Calculated properties

- AlBSb2, free-standing 2D crystal: revPBE+D3(BJ) CBM depth below vacuum 3.8 eV
- boron nitride, free-standing 2D crystal, -2.4% uniaxial strain along a shortest lattice vector: HSEsol CBM depth below vacuum 0.9 eV
- Mo3S5Te, free-standing 2D crystal: PBEsol (remark: doubtful) CBM depth below vacuum 3.7 eV
- W2MoS6, free-standing 2D crystal, +4.8% uniaxial strain along a shortest lattice vector, other dimensions held: HSE03 CBM depth below vacuum 4.3 eV
- ordered Cd0.5Zn0.5I2, free-standing 2D crystal: PBEsol+D3(BJ) CBM depth below vacuum 3.7 eV
- GeBiInTe4, free-standing 2D crystal: HSEsol (remark: doubtful) CBM depth below vacuum 5.3 eV
- molybdenum ditelluride, free-standing 2D crystal, -1.2% biaxial strain in its plane: HSE06 CBM depth below vacuum 3.5 eV
- PbSnS2, free-standing 2D crystal, +1.5% biaxial strain in its plane: PBE (remark: doubtful) CBM depth below vacuum 3.4 eV
- CoIrCl6, sheet, +2.25% biaxial strain in its plane: TPSS CBM depth below vacuum 5.5 eV
- ScFeCl6, free-standing 2D crystal: rSCAN CBM depth below vacuum 6.4 eV
- ordered W0.5Mo0.5S2, free-standing 2D crystal, +3% uniaxial strain in its plane, at right angles to a shortest lattice vector: HSE06@PBE CBM depth below vacuum 3.8 eV
- B2PN, free-standing 2D crystal, -1.5% biaxial strain in its plane: PBEsol CBM depth below vacuum 3.2 eV
- Al6Se5S, sheet, +2% biaxial strain in its plane: HSEsol CBM depth below vacuum 3.8 eV
- ordered InSe0.5S0.5, free-standing 2D crystal: PBE0@PBE (remark: doubtful) CBM depth below vacuum 3.7 eV
- TiSnS4, free-standing 2D crystal, +1.2% biaxial strain in its plane: PBE CBM depth below vacuum 6.3 eV
- MgZnAsCl, sheet: HSE06 (remark: doubtful) CBM depth below vacuum 3.6 eV